Co2AlSi2 in P-3m1, interstitial As / DFT (r2SCAN) (remark: with one Al atom pushed out of its site) / volume occupied by a single inserted As atom 10.2 Å³